DFT results

r²SCAN+rVV10 run on F-terminated Si(100)-(2×1), one F per dimer atom, etch step F2(g) → F (on a further Si and a further Si) + F (on a further Si), with the surface's Si-Si parted (the first reaction of F2 near the Si-Ge back bond of (*Ge)SiF3; once the site has reacted with 2 F2; Ge in place of two of the site's Si neighbours), surface unit cell of 1.18 nm² (remark: the saddle may be that of another motion) finished: zero-point correction to the activation barrier (from the adsorbed state) = -0.01 eV, zero-point correction to the transition-state energy (relative to the separated reactants) = 0.02 eV
PBEsol on rescaled r²SCAN geometries run on cubic Ta (elemental tantalum) (space group Im3̄m), free-standing [110] NW (diameter 0.44 nm), 4 atoms/cell, 300 K, I ∥ wire axis (remark: not checked against measurements; run without spin, though it may be magnetic) finished: ballistic conductance (Fermi level shifted by -0.2 eV) = 3.95 G₀, ballistic conductance (Fermi level shifted by -0.1 eV) = 3.99 G₀, ballistic conductance (Fermi level shifted by +0.1 eV) = 3.76 G₀, ballistic conductance (Fermi level shifted by +0.2 eV) = 3.61 G₀
HSE06 (partly with r²SCAN force constants) + T-matrix and Boltzmann transport run on wurtzite GaN (space group P63mc), interstitial Zn, charge +2, no free-carrier scattering, 1e20 defects/cm³ (remark: the same calculation in r2SCAN missed its lab check on dopants that give free carriers; the defect's scattering is probably a little low) finished: mean phonon-defect scattering rate from the force-constant change alone (1 THz) = 0.069 ns⁻¹, mean phonon-defect scattering rate from the force-constant change alone (1.5 THz) = 0.41 ns⁻¹, mean phonon-defect scattering rate from the force-constant change alone (2 THz) = 1.6 ns⁻¹, mean phonon-defect scattering rate from the force-constant change alone (3 THz) = 17 ns⁻¹, mean phonon-defect scattering rate from the force-constant change alone (4 THz) = 120 ns⁻¹, mean phonon-defect scattering rate from the force-constant change alone (6 THz) = 120 ns⁻¹
ωB97M-V//r²SCAN+rVV10 run on α-cristobalite SiO₂(101) terminated by 4.9 non-geminal single silanol groups per nm², reaction La-O-H* + Hf(NMe2)4 → La-O-Hf(NMe2)3* + HNMe2 (next cycle's ligand exchange; following O-H* + LaCp3 → O-La(C5H5)2* + CpH and then O-La(C5H5)2* + H2O → O-La(C5H5)(OH)* + CpH and then O-La(C5H5)(OH)* + H2O → O-La(OH)2* + CpH; the grafted La is bonded to two O and two OH of the surface), surface cell area 1.63 nm² (remark: r2SCAN+rVV10 missed its lab check on barriers; a barrierless path may exist; a lower path may exist) finished: transition-state energy (relative to the separated reactants) = -1.84 eV, reverse barrier (from the adsorbed products) = 1.22 eV, overall barrier (largest rise from any state to a later one, desorption included) = 1.24 eV